DFT results

Task: estimate the rev-vdW-DF2 result for atomic Cl adsorbed on Si-terminated NiSi2(111) precovered with 15.6 Ni per nm² (1.15 nm² cell).
Answer: net Bader charge on the adsorbate -0.51 e, work function change on adsorption 0.20 eV and highest harmonic wavenumber of the adsorbate 202 cm-1

Task: estimate the rev-vdW-DF2 result for IrCl3 adsorbed on Ir(111) precovered with 7.8 NH per nm² (1.03 nm² cell) (remark: the layer rearranges into a higher form than its reference, and a lower one may exist; an adsorbed state may be short-lived; the layer has a lower arrangement that the search missed).
Answer: net Bader charge on the adsorbate -0.90 e, work function change on adsorption 2.19 eV and highest harmonic wavenumber of the adsorbate 271 cm-1